PBE run on KIrS₂ [#166] finished: net spin moment = 0.00 μB per atom
r²SCAN+rVV10 run on Ac₄Te₅S [#11] finished: formation energy with respect to competing phases = 39 meV per atom, E_coh per atom = 5.09 eV per atom
r²SCAN run on TlInZr₂Te₄ [#164] finished: mass density = 6.84 g/cc, formation energy with respect to competing phases = 35 meV per atom, E_coh per atom = 3.90 eV per atom, electronic density of states at the Fermi level N(E_F) = 0.43 per eV per atom
r²SCANh run on lithium bismuthate [#56] finished: ΔE_f = -1.31 eV per atom